DFT results

tetragonal yttrium oxyfluoride, +4.5% [110]/[001] shear strain
functional: r2SCAN
lowest zone-center optical phonon frequency (negative if imaginary): 128.8 cm^-1
⟨ε∞⟩: 3.205
n_avg (long-wavelength limit, mean over directions): 1.790
experiment: unstrained YOF (tetragonal, P4/nmm): refractive index 1.728 (at 589 nm, middle principal value)

monoclinic AgAlSiTe2Se2 (C2)
functional: HSE06
remark: doubtful: it includes the strain energy of another functional's geometry
energy relative to the composition-weighted average of AgAlSiTe4 and AgAlSiSe4 in their I-4 forms: 11.11 meV per atom